[DFT-PBE] Ir2CoNi5Si8 (space group Pm), at 3 GPa: electronic density of states near the Fermi level (within about 0.4 eV) = 0.320 states/eV per atom
[DFT-PBE] GaAl4Sb5 (space group R3m): direction-averaged hole mass mh (harmonic mean) = 0.114 m₀